First-principles data

removal of one hydrogen atom from an isolated SnH(NH2)2 molecule to leave Sn(NH2)2 by PBE0-D3(BJ)//ωB97X-D3(BJ) (remark: not checked against measurements) -> bond dissociation energy D_0 1.07 eV
amorphous Si2N2O (1.7 NH2/nm², 3.4 OH/nm², 3.4 NH/nm²), reaction N-H* + SiH4 → N-SiH3* + H2, lateral cell area 1.18 nm², under 10 Pa of gas by transition-state theory on ωB97M-V//r²SCAN+rVV10 (remark: r2SCAN+rVV10 missed its lab check on sticking probabilities; its edge-sharing tetrahedra may be unusually reactive; one patch of a glass that a learned potential made; the slab has a lower form; with estimated vibrations) -> log10 of the site-normalized net reaction rate in s⁻¹ at 150 °C, with competing channels neglected -14.8, log10 of the site-normalized net reaction rate in s⁻¹ at 250 °C, with competing channels neglected -11.8, log10 of the site-normalized net reaction rate in s⁻¹ at 350 °C, with competing channels neglected -9.8, log10 of the site-normalized net reaction rate in s⁻¹ at 450 °C, with competing channels neglected -8.3
the gas-phase dissociation TiFCl2⁺ → TiFCl⁺ + Cl by ωB97M-V//ωB97X-D3(BJ) (remark: not checked against measurements) -> energy of dissociation at 0 K 3.29 eV
gaseous Ni(MeCp)F, name: fluoro(methylcyclopentadienyl)nickel by B2GP-PLYP-D3(BJ)//ωB97X-D3(BJ) (remark: not checked against measurements) -> VIE 8.71 eV, adiabatic ionization energy (AIE) 8.45 eV
amorphous SiO2 with a surface OH density of 4.1 nm⁻², Ga atom (bonded to 3 O of the surface) of the adsorbed product of the step O-H* + (O)2GaEt* → (O)3Ga* + C2H6 (earlier: GaEt3 binds at O-H and loses Et as C2H6, then the grafted group loses Et as C2H6 to another O-H), areal coverage of 0.69 per square nanometer by r²SCAN on r²SCAN+rVV10 geometries (remark: one small patch, and a learned potential made the glass; the surface is metastable, as it has a lower form; the product may have lower forms) -> ground-state Bader charge of Ga 1.90 e, Bader charge on Ga in the core-hole state, including the charge of the hole 2.29 e, ΔN_Bader of the adsorbate (core-hole state minus ground state, overestimates charge transfer) 0.61
the gas-phase dissociation MeSH → CH2SH + H, parent molecule: methanethiol by r²SCAN-D4//ωB97X-D3(BJ) (remark: not checked against measurements) -> bond dissociation energy D_0 3.80 eV
clean Cu(111) surface, Ti atom (in C6H18N3Ti; bonded to 3 N, and to 3 Cu of the surface) of the adsorbed product of the step Ti(NMe2)4 → Ti(NMe2)3* + NMe2*, areal coverage of 1.14 per square nanometer by r²SCAN ΔSCF on r²SCAN+rVV10 geometries (remark: not checked against measurements; the product may have lower forms; less sure for a transition metal in a compound) -> core-level Ti 2p3/2 binding-energy shift (relative to Ti bonded to 4 N in gaseous Ti(NMe2)4, after adding the adsorbate-free surface's work function) -0.43 eV, initial-state part of the Ti 2p3/2 shift (relative to Ti bonded to 4 N in gaseous Ti(NMe2)4, after adding the adsorbate-free surface's work function) 2.05 eV, final-state (screening) part of the Ti 2p3/2 shift (relative to Ti bonded to 4 N in gaseous Ti(NMe2)4, after adding the adsorbate-free surface's work function) -2.48 eV
amorphous InGaO_x (In/Ga = 2/1), In atom (bonded to 6 O; 3.83 Å from the defect) at interstitial H (charge -1; as a hydroxyl; nearest metals Ga at 2.3 Å, In at 2.6 Å, Ga at 2.7 Å, In at 3.0 Å and Ga at 3.5 Å) by LAK on r²SCAN geometries (remark: such values missed their lab check, which had only other elements; a learned potential made the glass; it may ionize in a larger cell; metals trap two of the electrons, and in HSE06 such forms are almost never as stable as charge +1; includes a lasting rearrangement of the glass) -> quadrupole coupling constant C_Q of ¹¹⁵In -155 MHz
Al(acac)Cl adsorbed on Al/Sc-terminated Al3Sc(111), acac: acetylacetonate by RPBE//rev-vdW-DF2 (remark: the same calculation in rev-vdW-DF2 missed its lab check; some starts fell apart, so it may be short-lived) -> formation energy E_f with respect to solid aluminum and gaseous CH4, H2O, HCl and H2 3.49 eV
gas-phase dissociative ionization e⁻ + CF3NO → CF2NO⁺ (much stretched) + F + 2 e⁻, parent molecule: trifluoronitrosomethane by CCSD(T)//ωB97X-D3(BJ) (remark: a ground state's spin is unsure; DFT may falsely share the charge between the ion's pieces) -> thermochemical threshold at 0 K 13.91 eV
interstitial C segregated to the NiAl(110)/3C-SiC(111) interface with Si termination of the SiC, solute coverage 1 atom per 1.16 nm², 10:14 coincidence cell, 10.9° rotation, SiC strained 1.4% and -0.6% by PBEsol (remark: the same calculation in r2SCAN missed its lab check; an idealized interface, with no sites tried inside the SiC; includes a transfer of charge that parted faces wouldn't have) -> change in Griffith work of interfacial separation per solute atom (Rice-Wang, negative if embrittling), solute on the SiC fracture surface -0.70 eV
silicon (Fd-3m, #227), [110] tensile deformation with full transverse and shear relaxation by r2SCAN -> Cauchy stress at 30% tensile strain 21.1 GPa, Cauchy stress at 31.2% tensile strain 21.0 GPa, Cauchy stress at 32.5% tensile strain 19.2 GPa
amorphous InGaZnO4 cooled from the melt at 270 K/ps, Zn atom (bonded to 4 O at 1.94 to 2.14 Å), pristine, quenched model 3 by r2SCAN (remark: such values missed their lab check; a learned potential made the glass) -> nuclear quadrupole coupling constant C_Q of ⁶⁷Zn 16.4 MHz, asymmetry parameter of the nuclear quadrupole interaction 0.30
wz-AlN:Be,Zr with 8.33% Be and 8.33% Zr as percentages of all cation sites, stress-free, Al40Be4Zr4N48 SQS supercell, one configuration by r²SCAN+rVV10 -> mean atomic charge of Al from Bader analysis 2.50 e, mean atomic charge of Be from Bader analysis 1.73 e, mean atomic charge of Zr from Bader analysis 2.29 e, mean atomic charge of N from Bader analysis -2.42 e
anatase TiO2 with 4 Ta for Ti and 1 Ti vacancy in 16 formula units, lowest arrangement found, stress-free, space group C2, the ideal anatase cell's axes a ≤ b, single domain at 0 K and fixed strain by PBEsol (remark: the same calculation in r2SCAN+rVV10 missed its lab check; a very soft mode makes the permittivity uncertain along one axis; functionals disagree over twofold along one direction; functionals disagree on whether it's polar) -> average static dielectric constant 137, ε_s along a 193, static dielectric tensor component ε_bb 193, static dielectric tensor component ε_cc 25.3
electron-impact fragmentation of free [CuCl]2 into the CuCl⁺ cation and the CuCl⁻ anion by CCSD(T)//ωB97X-D3(BJ) (remark: not checked against measurements) -> thermochemical threshold at 0 K 11.14 eV